At the DFT (PBEsol) level, orthorhombic CoK2Se2 in Immm (remark: the magnetic order is undecided) shows a magnetic moment of 0.20 μB/atom.